## Ti2TaPt3 (Imma)
r²SCAN results
mean Bader charge (Ti): 1.41 e
mean Bader charge (Ta): 1.13 e
mean Bader charge (Pt): -1.31 e

## La9Ru2Ir4 (P-3c1)
r²SCAN results
mean Bader charge (La): 1.20 e
mean Bader charge (Ru): -1.70 e
mean Bader charge (Ir): -1.86 e

## Ce1 Cr1 Na2 Se4 (P2/m)
r²SCAN results
mean Bader charge (Na): 0.86 e
mean Bader charge (Ce): 1.81 e
mean Bader charge (Cr): 1.27 e
mean Bader charge (Se): -1.20 e

## In3 S6 Zr1 (P2₁/m)
r²SCAN results
mean Bader charge (In): 1.23 e
mean Bader charge (Zr): 2.17 e
mean Bader charge (S): -0.97 e